Compound; Space group; Method; B_0 [GPa]
OsSbTe; P21/c, No. 14; r²SCAN; 132
Hf7IrO16; P1, No. 1; r²SCAN; 96
Ca5Pd6Ge6; Im-3m; r²SCAN; 80
CdS2O7 (cadmium disulfate); P21/c, No. 14; r²SCAN; 21